First-principles data

MoN₄Sc₃ (P2/c); DFT (r2SCAN); net magnetic moment 0.00 μB per atom